{"formula": "La2Hf2O7 with an amorphous structure", "case": "reaction Hf-O + NH3 → Hf-NH2 + H-O of one molecule with one Hf-O bond, at one 1.99 Å bond picked for a low product, with the attacked Hf bonded to 5 O, and the leaving O to 2 Hf and 2 La at angles of 95°, 124° and 127° to the bond", "xc": "PBE0-D3(BJ) on r²SCAN+rVV10 geometries", "remark": "a learned potential made the glass; the attacked bond doesn't fully break", "computed gap of the cell at Γ (in the product) [eV]": 5.96}
{"formula": "InGaZnO4 with an amorphous structure", "case": "reaction Ga-O + HBr → Ga-Br + H-O of one molecule with one Ga-O bond, one representative site: d(Ga–O) = 1.84 Å, attacked Ga neighbors 4 O, leaving O neighbors 2 Ga + 1 Zn, ∠Ga–O–X = 118°, 122° from this bond", "xc": "r²SCAN+rVV10", "remark": "a learned potential made the glass", "computed gap of the cell at Γ (before the molecule comes) [eV]": 1.32}
{"formula": "Ga2O3 with an amorphous structure", "case": "reaction Ga-O + H2S → Ga-SH + H-O of one molecule with one Ga-O bond, one 1.79 Å bond screened for low saddle-point and product energies, nearest neighbours 4 O for the attacked Ga and 2 Ga for the leaving O, whose bond angle is 103°", "xc": "PBE0-D3(BJ) on r²SCAN+rVV10 geometries", "remark": "a learned potential made the glass", "computed gap of the cell at Γ (before the molecule comes) [eV]": 4.58, "computed gap of the cell at Γ (with the molecule beside it, before it reacts) [eV]": 3.87}
{"formula": "non-crystalline SiC hydrogenated to 42 at.% H (cell formula Si40C44H60)", "case": "reaction Si-C + CH3OH → Si-OCH3 + H-C of one molecule with one Si-C bond, for one 1.89 Å Si–C bond giving a low product, where the attacked Si has 4 C nearest neighbours and the leaving C has 1 H and 3 Si at 84°, 113° and 116° to the bond", "xc": "PBE0-D3(BJ) on r²SCAN+rVV10 geometries", "remark": "the glass is a bond-switching model", "computed gap of the cell at Γ (before the molecule comes) [eV]": 4.57, "computed gap of the cell at Γ (with the molecule beside it, before it reacts) [eV]": 4.54, "computed gap of the cell at Γ (at the transition state) [eV]": 4.39, "computed gap of the cell at Γ (in the product) [eV]": 4.62}
{"formula": "Zn2SiO4 with an amorphous structure", "case": "reaction Zn-O + HF → Zn-F + H-O of one molecule with one Zn-O bond, single typical site, bond length 2.09 Å, first shell of target Zn: 4 O, of leaving O: 1 Si and 3 Zn, angles to the bond at O: 89°, 104°, 121°", "xc": "r²SCAN+rVV10", "remark": "a learned potential made the glass; the molecule falls apart with no barrier", "computed gap of the cell at Γ (in the product) [eV]": 2.76}
{"formula": "porous organosilicate glass (SiCOH) with two methyl groups to three Si (modelled as Si27C18O45H54)", "case": "reaction Si-CH3 + CH3OH → Si-OCH3 + CH4 of one molecule with one Si-CH3 bond, at one 1.85 Å bond picked for a low product, with the attacked Si bonded to 3 O and 1 C, and the leaving C to 3 H and 1 Si at angles of 111°, 111° and 112° to the bond", "xc": "PBE0-D3(BJ) on r²SCAN+rVV10 geometries", "remark": "the glass is a bond-switching model", "computed gap of the cell at Γ (before the molecule comes) [eV]": 7.77, "computed gap of the cell at Γ (with the molecule beside it, before it reacts) [eV]": 7.01, "computed gap of the cell at Γ (at the transition state) [eV]": 6.68, "computed gap of the cell at Γ (in the product) [eV]": 7.47}
{"formula": "amorphous La2O3", "case": "reaction La-O + HCl → La-Cl + H-O of one molecule with one La-O bond, at one 2.82 Å bond picked as typical, with the attacked La bonded to 6 O, and the leaving O to 5 La at angles of 81°, 85°, 93° and 175° to the bond", "xc": "PBE0-D3(BJ) on r²SCAN+rVV10 geometries", "remark": "a learned potential made the glass", "computed gap of the cell at Γ (before the molecule comes) [eV]": 5.51}
{"formula": "Sc2O3 with an amorphous structure", "case": "reaction Sc-O + HF → Sc-F + H-O of one molecule with one Sc-O bond, at one 2.45 Å bond picked as typical, with the attacked Sc bonded to 7 O, and the leaving O to 5 Sc at angles of 89°, 89°, 92° and 155° to the bond", "xc": "PBE0-D3(BJ) on r²SCAN+rVV10 geometries", "remark": "a learned potential made the glass; the molecule falls apart with no barrier; the attacked bond doesn't fully break", "computed gap of the cell at Γ (in the product) [eV]": 5.88}
{"formula": "ZrO2 with an amorphous structure", "case": "reaction Zr-O + HBr → Zr-Br + H-O of one molecule with one Zr-O bond, single typical site: bond length 2.18 Å, Zr under attack with 7 O neighbors, departing O with 3 Zr neighbors and angles to the bond of 102° and 103°", "xc": "r²SCAN+rVV10", "remark": "a learned potential made the glass", "computed gap of the cell at Γ (before the molecule comes) [eV]": 4.07, "computed gap of the cell at Γ (with the molecule beside it, before it reacts) [eV]": 3.90}
{"formula": "sp²-bonded a-BN", "case": "reaction B-N + H2S → B-SH + H-N of one molecule with one B-N bond, single typical site: bond length 1.46 Å, B under attack with 3 N neighbors, departing N with 3 B neighbors and angles to the bond of 121° and 129°", "xc": "PBE0-D3(BJ) on r²SCAN+rVV10 geometries", "remark": "the glass is a bond-switching model", "computed gap of the cell at Γ (before the molecule comes) [eV]": 4.21, "computed gap of the cell at Γ (with the molecule beside it, before it reacts) [eV]": 4.20, "computed gap of the cell at Γ (at the transition state) [eV]": 4.21, "computed gap of the cell at Γ (in the product) [eV]": 4.29}
{"formula": "Si2N2O with an amorphous structure", "case": "reaction Si-N + CH3OH → Si-OCH3 + H-N of one molecule with one Si-N bond, one 1.73 Å bond picked for low TS energy and forming Si–N–Si angles of 93° and 156°, with 1 O and 3 N on the attacked Si and 3 Si on the leaving N", "xc": "PBE0-D3(BJ) on r²SCAN+rVV10 geometries", "remark": "a learned potential made the glass", "computed gap of the cell at Γ (before the molecule comes) [eV]": 4.96, "computed gap of the cell at Γ (with the molecule beside it, before it reacts) [eV]": 5.04}
{"formula": "As2Se3 with an amorphous structure", "case": "reaction Se-Se + H2O → Se-OH + H-Se of one molecule with one Se-Se bond, at one 2.36 Å bond picked for a low product, with the attacked Se bonded to 1 Se and 1 As, and the leaving Se to 1 Se and 1 As at an angle of 108° to the bond", "xc": "PBE0-D3(BJ) on r²SCAN+rVV10 geometries", "remark": "a learned potential made the glass", "computed gap of the cell at Γ (before the molecule comes) [eV]": 2.72, "computed gap of the cell at Γ (with the molecule beside it, before it reacts) [eV]": 2.69, "computed gap of the cell at Γ (in the product) [eV]": 2.65}
{"formula": "Hf2Si2O5N2 with an amorphous structure", "case": "reaction Hf-O + HBr → Hf-Br + H-O of one molecule with one Hf-O bond, one typical site, r(Hf–O) = 2.27 Å, CN of attacked Hf = 5 O + 2 N, CN of leaving O = 3 Hf, θ(Hf–O–Hf) = 101°, 106° from the reacting bond", "xc": "PBE0-D3(BJ) on r²SCAN+rVV10 geometries", "remark": "a learned potential made the glass; the molecule falls apart with no barrier; the attacked bond doesn't fully break", "computed gap of the cell at Γ (in the product) [eV]": 4.60}
{"formula": "amorphous silicon oxycarbide with 9% C and no H (modelled as Si42C10O64)", "case": "reaction Si-C + H2S → Si-SH + H-C of one molecule with one Si-C bond, at one 1.93 Å bond picked as typical, with the attacked Si bonded to 2 O and 2 C, and the leaving C to 4 Si at angles of 108°, 111° and 127° to the bond", "xc": "PBE0-D3(BJ) on r²SCAN+rVV10 geometries", "remark": "the glass is a bond-switching model", "computed gap of the cell at Γ (before the molecule comes) [eV]": 7.16, "computed gap of the cell at Γ (with the molecule beside it, before it reacts) [eV]": 5.99, "computed gap of the cell at Γ (at the transition state) [eV]": 5.50, "computed gap of the cell at Γ (in the product) [eV]": 6.26}
{"formula": "GeSe with an amorphous structure", "case": "reaction Ge-Ge + HF → Ge-F + H-Ge of one molecule with one Ge-Ge bond, reaction at one typical bond 2.55 Å long, with 2 Se and 2 Ge around the attacked germanium and 3 Se and 1 Ge around the outgoing one, whose remaining bonds lie 105°, 115° and 132° from the reacting bond", "xc": "r²SCAN+rVV10", "remark": "a learned potential made the glass", "computed gap of the cell at Γ (before the molecule comes) [eV]": 0.94, "computed gap of the cell at Γ (with the molecule beside it, before it reacts) [eV]": 0.95, "computed gap of the cell at Γ (at the transition state) [eV]": 0.76, "computed gap of the cell at Γ (in the product) [eV]": 0.85}
{"formula": "Y2O3 with an amorphous structure", "case": "reaction Y-O + HBr → Y-Br + H-O of one molecule with one Y-O bond, at one representative 2.2 Å Y–O bond, attacked Y coordinated by 6 O, leaving O by 4 Y at 104°, 106° and 134° to that bond", "xc": "r²SCAN+rVV10", "remark": "a learned potential made the glass", "computed gap of the cell at Γ (before the molecule comes) [eV]": 4.14}
{"formula": "GeSe2 with an amorphous structure", "case": "reaction Ge-Se + HBr → Ge-Br + H-Se of one molecule with one Ge-Se bond, one scissile bond of 2.5 Å selected for a low-lying transition state, with 3 Se around the target Ge and 2 Ge around the leaving Se, whose other bond is at 93° to it", "xc": "PBE0-D3(BJ) on r²SCAN+rVV10 geometries", "remark": "a learned potential made the glass", "computed gap of the cell at Γ (before the molecule comes) [eV]": 2.39, "computed gap of the cell at Γ (with the molecule beside it, before it reacts) [eV]": 2.40, "computed gap of the cell at Γ (at the transition state) [eV]": 2.61, "computed gap of the cell at Γ (in the product) [eV]": 2.44}
{"formula": "amorphous LaAlO3", "case": "reaction Al-O + NH3 → Al-NH2 + H-O of one molecule with one Al-O bond, at one 1.81 Å bond picked as typical, with the attacked Al bonded to 4 O, and the leaving O to 2 Al and 2 La at angles of 94°, 97° and 158° to the bond", "xc": "PBE0-D3(BJ) on r²SCAN+rVV10 geometries", "remark": "a learned potential made the glass", "computed gap of the cell at Γ (before the molecule comes) [eV]": 6.00, "computed gap of the cell at Γ (with the molecule beside it, before it reacts) [eV]": 6.09}
{"formula": "methylated silica glass (SiCOH) with equal numbers of methyl groups and Si atoms (simulation cell Si22C22O33H66)", "case": "reaction Si-O + CH3OH → Si-OCH3 + H-O of one molecule with one Si-O bond, single site chosen for a low-energy transition state: bond length 1.63 Å, Si under attack with 3 O and 1 C neighbors, departing O with 2 Si neighbors and a bond angle of 132°", "xc": "PBE0-D3(BJ) on r²SCAN+rVV10 geometries", "remark": "the glass is a bond-switching model", "computed gap of the cell at Γ (before the molecule comes) [eV]": 7.60, "computed gap of the cell at Γ (with the molecule beside it, before it reacts) [eV]": 7.25, "computed gap of the cell at Γ (in the product) [eV]": 7.72}
{"formula": "amorphous MgSiO3", "case": "reaction Mg-O + HCl → Mg-Cl + H-O of one molecule with one Mg-O bond, at one 2.35 Å bond picked as typical, with the attacked Mg bonded to 6 O, and the leaving O to 1 Si and 3 Mg at angles of 79°, 113° and 126° to the bond", "xc": "PBE0-D3(BJ) on r²SCAN+rVV10 geometries", "remark": "a learned potential made the glass; the molecule splits at another bond first", "computed gap of the cell at Γ (in the product) [eV]": 6.03}
{"formula": "amorphous ZnSnO3", "case": "reaction Zn-O + H2 → Zn-H + H-O of one molecule with one Zn-O bond, at one 2.07 Å bond picked for a low transition state, with the attacked Zn bonded to 4 O, and the leaving O to 3 Zn and 1 Sn at angles of 97°, 111° and 125° to the bond", "xc": "PBE0-D3(BJ) on r²SCAN+rVV10 geometries", "remark": "a learned potential made the glass; reducing the cations instead may be far more favourable", "computed gap of the cell at Γ (at the transition state) [eV]": 3.09, "computed gap of the cell at Γ (in the product) [eV]": 2.90}
{"formula": "amorphous SiBCN with 8% H (modelled as Si28B24N54C8H10)", "case": "reaction B-C + CH3OH → B-OCH3 + H-C of one molecule with one B-C bond, at one 1.6 Å bond picked as typical, with the attacked B bonded to 2 N and 1 C, and the leaving C to 2 B and 2 Si at angles of 92°, 118° and 121° to the bond", "xc": "PBE0-D3(BJ) on r²SCAN+rVV10 geometries", "remark": "the glass is a bond-switching model; this glass's gap and easiest reactions may be those of defects", "computed gap of the cell at Γ (before the molecule comes) [eV]": 4.30, "computed gap of the cell at Γ (with the molecule beside it, before it reacts) [eV]": 4.36, "computed gap of the cell at Γ (at the transition state) [eV]": 4.32, "computed gap of the cell at Γ (in the product) [eV]": 4.29}
{"formula": "hydrogenated amorphous silicon carbonitride (SiCN:H) with 21% H (modelled as Si46N32C26H28)", "case": "reaction Si-H + HCl → Si-Cl + H2 of one molecule with one Si-H bond, at one 1.49 Å bond picked for a low transition state, with the attacked Si bonded to 1 H and 3 C, and the leaving H to 1 Si", "xc": "PBE0-D3(BJ) on r²SCAN+rVV10 geometries", "remark": "the glass is a bond-switching model; this glass's gap and easiest reactions may be those of defects", "computed gap of the cell at Γ (before the molecule comes) [eV]": 4.65, "computed gap of the cell at Γ (with the molecule beside it, before it reacts) [eV]": 4.64, "computed gap of the cell at Γ (at the transition state) [eV]": 4.49, "computed gap of the cell at Γ (in the product) [eV]": 4.63}
{"formula": "Zr2Al2O7 with an amorphous structure", "case": "reaction Zr-O + H2 → Zr-H + H-O of one molecule with one Zr-O bond, attack at the Zr of one ZrO7 unit, on a typical 2.17 Å bond whose leaving O is linked to 1 Al and 2 Zr at 97° and 107° to it", "xc": "PBE0-D3(BJ) on r²SCAN+rVV10 geometries", "remark": "a learned potential made the glass; the attacked bond doesn't fully break", "computed gap of the cell at Γ (at the transition state) [eV]": 5.29, "computed gap of the cell at Γ (in the product) [eV]": 5.34}
{"formula": "SrTiO3 with an amorphous structure", "case": "reaction Sr-O + H2 → Sr-H + H-O of one molecule with one Sr-O bond, single typical site, bond length 2.36 Å, first shell of target Sr: 8 O, of leaving O: 1 Ti and 3 Sr, angles to the bond at O: 102°, 110°, 118°", "xc": "PBE0-D3(BJ) on r²SCAN+rVV10 geometries", "remark": "a learned potential made the glass", "computed gap of the cell at Γ (before the molecule comes) [eV]": 5.50, "computed gap of the cell at Γ (with the molecule beside it, before it reacts) [eV]": 5.49}
{"formula": "a-C:H (36 at.% H, C96H54)", "case": "reaction C=C + HCl → C(Cl)-CH of one molecule with one C=C bond, typical 1.32 Å C=C double bond, with 3 C on the attacked C and 3 C on the other C at 116° and 126° to it", "xc": "PBE0-D3(BJ) on r²SCAN+rVV10 geometries", "remark": "the glass is a bond-switching model", "computed gap of the cell at Γ (before the molecule comes) [eV]": 3.52, "computed gap of the cell at Γ (with the molecule beside it, before it reacts) [eV]": 3.42, "computed gap of the cell at Γ (at the transition state) [eV]": 2.73, "computed gap of the cell at Γ (in the product) [eV]": 3.40}
{"formula": "amorphous Si28B6P4O75 (BPSG, 3 B : 2 P : 14 Si)", "case": "reaction P-O + H2S → P-SH + H-O of one molecule with one P-O bond, one typical site, d(P–O) = 1.56 Å, ∠P–O–Si = 134°, attacked P coordination 4 O, leaving O coordination 1 P + 1 Si", "xc": "PBE0-D3(BJ) on r²SCAN+rVV10 geometries", "remark": "the glass is a bond-switching model", "computed gap of the cell at Γ (before the molecule comes) [eV]": 7.73, "computed gap of the cell at Γ (with the molecule beside it, before it reacts) [eV]": 5.76, "computed gap of the cell at Γ (in the product) [eV]": 6.58}
{"formula": "Na2Si2O5 with an amorphous structure", "case": "reaction Na-O + NH3 → Na-NH2 + H-O of one molecule with one Na-O bond, a single bond of length 2.27 Å selected for low TS energy, target Na bound to 4 O, departing O bound to 1 Si plus 3 Na at 88°, 120° and 139° from the bond", "xc": "PBE0-D3(BJ) on r²SCAN+rVV10 geometries", "remark": "a learned potential made the glass; a higher saddle may lie on the way", "computed gap of the cell at Γ (at the transition state) [eV]": 4.96}
{"formula": "TiSi2O6 with an amorphous structure", "case": "reaction Ti-O + NH3 → Ti-NH2 + H-O of one molecule with one Ti-O bond, one scissile bond of 1.82 Å selected for a low-lying transition state, with 4 O around the target Ti and 2 Ti around the leaving O, whose other bond is at 131° to it", "xc": "PBE0-D3(BJ) on r²SCAN+rVV10 geometries", "remark": "a learned potential made the glass", "computed gap of the cell at Γ (before the molecule comes) [eV]": 5.93, "computed gap of the cell at Γ (with the molecule beside it, before it reacts) [eV]": 5.76, "computed gap of the cell at Γ (in the product) [eV]": 5.59}
{"formula": "GeS2 with an amorphous structure", "case": "reaction Ge-S + NH3 → Ge-NH2 + H-S of one molecule with one Ge-S bond, attack at the Ge of one GeS4 unit, 2.22 Å bond taken as typical, leaving S shared by 2 Ge with a bridging angle of 100°", "xc": "PBE0-D3(BJ) on r²SCAN+rVV10 geometries", "remark": "a learned potential made the glass", "computed gap of the cell at Γ (before the molecule comes) [eV]": 2.79, "computed gap of the cell at Γ (with the molecule beside it, before it reacts) [eV]": 2.71, "computed gap of the cell at Γ (in the product) [eV]": 2.72}
{"formula": "Si36O75H6 model of amorphous SiO2 with a 1:6 OH-to-Si ratio", "case": "reaction Si-OH + CH3OH → Si-OCH3 + H2O of one molecule with one Si-OH bond, cleavage of one 1.61 Å bond chosen for a low-lying transition state, between an attacked Si bonded to 4 O and a leaving O bonded to 1 H and 1 Si with a bond angle of 120°", "xc": "PBE0-D3(BJ) on r²SCAN+rVV10 geometries", "remark": "the glass is a bond-switching model", "computed gap of the cell at Γ (before the molecule comes) [eV]": 8.18, "computed gap of the cell at Γ (with the molecule beside it, before it reacts) [eV]": 7.23, "computed gap of the cell at Γ (at the transition state) [eV]": 7.99, "computed gap of the cell at Γ (in the product) [eV]": 7.41}
{"formula": "hydrogenated amorphous silicon, with 10% H (modelled as H12Si108)", "case": "reaction Si-Si + CH3OH → Si-OCH3 + H-Si of one molecule with one Si-Si bond, at one 2.38 Å bond picked as typical, with the attacked Si bonded to 4 Si, and the leaving Si to 4 Si at angles of 96°, 110° and 131° to the bond", "xc": "PBE0-D3(BJ) on r²SCAN+rVV10 geometries", "remark": "a learned potential made the glass; the search may have missed a lower form", "computed gap of the cell at Γ (in the product) [eV]": 2.25}